Compound & System & Method & Remark & Result \\
\hline
clean Ge(001)-2×1 & band of the Ge-H stretch of GeH bonded to three Ge (one mode per cell) at the reacting site after the step PH3(g) → PH2* + H* (at the two atoms of one dimer (bare Ge and bare Ge)), 2.6 nm² cell & rev-vdW-DF2 & not checked against measurements; the product may have lower forms & infrared band strength per cell for out-of-plane polarisation 21 km/mol \\
zero-bias junction of FE HfO2(001) (Pca2_1) with Ti-terminated TiN(111) on both sides & 8 cation planes thick, rock-salt TiN strained to fit the film, abrupt single-domain model, polarization counted from cubic fluorite, with 1 O removed for each outermost cation at its top interface & RPBE on r²SCAN+rVV10 geometries & not checked against measurements; electrons in the film probably pin an interface's barrier & up-minus-down polarization difference in n-type SBH, averaged over both electrodes -0.59 eV \\